{"compound": "ScHfPd3", "space_group": "C2/m, no. 12", "method": "DFT (r2SCAN)", "ε1 at 633 nm": 1.6, "imaginary relative permittivity (2nk) at 633 nm": 13}
{"compound": "Y2GaBi", "space_group": "Cmcm, no. 63", "method": "r²SCAN+rVV10", "Ga-site Vzz [×10²¹ V/m²]": -5.19, "Ga quadrupolar asymmetry parameter ηQ": 0.70, "magnitude of e²qQ/h at the Ga site [MHz]": 21.5, "position of the highest-frequency peak in the gallium NQR spectrum [MHz]": 11.6, "Bi-site Vzz [×10²¹ V/m²]": -2.31, "Bi quadrupolar asymmetry parameter ηQ": 0.54}